HSE06 on r²SCAN geometries run on amorphous In-Ga-Zn-O (In:Ga:Zn = 1:4:1), Zn atom (bonded to 5 O at 1.99 to 2.32 Å), non-defective cell, melt-quench realization 1 (remark: such values missed their lab check; a learned potential made the glass) finished: C_Q (e²qQ/h) of ⁶⁷Zn = -12.1 MHz
DFT-LDA run on Er-substituted wurtzite GaN (41.7% cation-site substitution), σ = 0, monodomain, single SQS configuration, Ga₂₈Er₂₀N₄₈ (remark: not checked against measurements) finished: e33 piezoelectric coefficient = 1.99 C/m², e31 piezoelectric coefficient = -0.61 C/m², e15 piezoelectric coefficient = -0.33 C/m², e31,f piezoelectric coefficient of a substrate-clamped film = -1.91 C/m²
r²SCAN+rVV10 run on tetragonal (P4mm) BaTiO₃(001) sandwiched between short-circuited Cr(001) electrodes, 16 cation planes thick, ending in TiO2 below and BaO above, bcc Cr strained to fit the film, single domain, polarized away from the top interface (remark: not checked against measurements; an interface reacted) finished: out-of-plane strain at the film centre with respect to bulk constrained to the same in-plane lattice = 0.1 %
scalar-relativistic LDA run on pair of neutral As and Ba atoms in vacuum, lowest potential curve found, separated-atom asymptote set to zero (remark: not checked against measurements) finished: E_int at R = 0.7 Å = 877.9 eV, E_int at R = 0.8 Å = 529.7 eV, E_int at R = 0.9 Å = 329.9 eV, E_int at R = 1 Å = 214.4 eV, E_int at R = 1.1 Å = 143.6 eV, E_int at R = 1.2 Å = 97.29 eV
rev-vdW-DF2//r²SCAN+rVV10 run on Mo (110), bare, reaction MoCl5 → MoCl4* + Cl* at a full inhibitor layer of N,N-dimethylaniline (bound by PhNMe2 → C8H10N* + ½ H2; 2.0 per nm²), A = 1.54 nm² per cell (remark: not checked against measurements) finished: reaction energy before product desorption, relative to the separated reactants = -2.32 eV
DD-PBE0 on HSE06 geometries run on Si, Fe_{Si} defect, charge +1, spin 3/2, about Cs symmetry, nucleus: Si with 4 Si at 2.35 to 2.38 Å, 3.92 Å from the atom with the most spin (remark: not fully relaxed; may be spin-contaminated; not a gapped ground state in this method; sensitive to the k-mesh) finished: site spin magnetisation (Voronoi-cell integration) = 0.012 electrons
HSE06 ΔSCF on r²SCAN geometries run on non-crystalline In-Ga oxide of metal composition In:Ga = 3:1, O atom (neighbours Ga at 1.85 Å (which has 4 O), In at 2.17 Å (5 O), In at 2.23 Å (6 O), In at 2.56 Å (6 O); 2.81 Å from the defect) at interstitial H (charge -1; as H on metal; nearest metals In at 1.9 Å, In at 2.0 Å, Ga at 2.8 Å, Ga at 3.2 Å and In at 3.4 Å) (remark: not checked against measurements; a learned potential made the glass; usually not the lowest form at this charge; without the cell's charged background, about 0.2 eV higher per unit of positive charge) finished: ΔBE(O 1s) relative to the O mean in the defect-free film = -0.05 eV
DFT (PBEsol) run on Si-doped orthorhombic Pbcn HfO₂ with 6.25% of cation sites doped, epitaxially strained to the (001) plane of the polar phase at -1% biaxial strain, in its own lowest-energy orientation, single Hf₃₀Si₂O₆₄ SQS (remark: not checked against measurements) finished: relative energy (polar Pca2_1 film = 0) = 32.4 meV per formula unit
harmonic transition-state theory on RPBE//rev-vdW-DF2 run on cyclo[CH(SiH₃)CHCHCHCH](ads) → C5H5(ads) + SiH₃(ads) over Si-terminated TaSi₂ (101̄2) finished: log10 kb (s⁻¹ per site, unit coverages) at 300 °C = 6.7, log10 of the reactive sticking coefficient at 300 °C = -8.2
HSE06 hybrid DFT run on interstitial H near the SiO₂/Si₀.₇₅Ge₀.₂₅(110) interface, with Si₀.₇₅Ge₀.₂₅ strained to match Si, d = 8.5 Å from interface 2 into Si₀.₇₅Ge₀.₂₅, q = +1: 2 Si neighbours, q = -1: 1 Si neighbours (remark: one site in one model; a metastable level; this method missed its lab check) finished: ET,vert(0→-1) − EV(Si₀.₇₅Ge₀.₂₅) = 0.35 eV, Franck-Condon shift in the final state of the 0 → -1 charge transition = 0.12 eV, mass-weighted atomic displacement on charge capture or emission, ΔQ (0/-1) = 1.5 amu^½ Å
ωB97M-V//ωB97X-D3(BJ) run on gaseous MoCp(OMe)2, name: (cyclopentadienyl)dimethoxomolybdenum finished: spin multiplicity of the lowest electronic state = 2
harmonic transition-state theory on RPBE//rev-vdW-DF2 run on COOH* → CO₂* + H* on Ru(0001) precovered with 11.8 O/nm², in-plane cell area 1.02 nm² finished: log10 of the forward rate constant in s⁻¹ at 200 °C = -1.2, log10 of the forward rate constant in s⁻¹ at 300 °C = 1.2, log10 of the forward rate constant in s⁻¹ at 400 °C = 3.0, log10 kb (s⁻¹ per site, unit coverages) at 300 °C = -8.6
transition-state theory on r²SCAN+rVV10 run on PSG with a 1:8 P:Si atomic ratio (modeled as Si₃₂P₄O₇₄), reaction P-O + H2 → P-H + H-O of one molecule with one P-O bond, one representative bond, r = 1.55 Å, attacked atom P (neighbors O ×4), leaving atom O (neighbors P ×1, Si ×1, bond angle 145°) (remark: not checked against measurements; the glass is a bond-switching model; may be several orders of magnitude too high; the highest of 2 saddles; the H passes by way of another atom; a higher saddle may lie on the way; no tunnelling or back reaction) finished: log10(k/s⁻¹) at 25 °C, with the molecule already next to the bond = -21.8, log10 of the reaction rate per bond in s⁻¹ at 25 °C, in equilibrium with the gas at 1 bar = -32.0
r²SCAN+rVV10 run on isolated Ru adatom on the bare GaAs(110) surface, incl. any reaction with the surface (remark: this method missed its lab check; it reacts with the surface, and a lower structure may well be missing) finished: single-atom adsorption strength relative to the gas-phase atom (higher = more strongly bound) = 4.19 eV
r2SCAN meta-GGA run on an O vacancy holding one H in amorphous In-Ga-Zn oxide (In:Ga:Zn = 1:3:2), charge -1, with H bonded to Zn at 1.58 Å, Ga at 1.83 Å, and 2.31 Å from the nearest O (remark: a learned potential made the glass; this method's wavenumbers just missed their lab check) finished: ω_max of H (harmonic) = 1806 cm-1, Bader charge of the hydrogen atom = -0.43 e
HSE06 hybrid DFT run on O vacancy near the interface of Hf₀.₅Zr₀.₅O₂/SiO₂ on Si(001), 2.3 Å into the amorphous SiO2 from interface 3, the second interface of SiO2 with Hf0.5Zr0.5O2, at a site bonded to 2 Si (remark: one site in one model) finished: net magnetic moment (spin only) in charge state 0 = 0.00 μ_B, smallest Si-Si interatomic distance across the vacant site (charge state 0) = 2.42 Å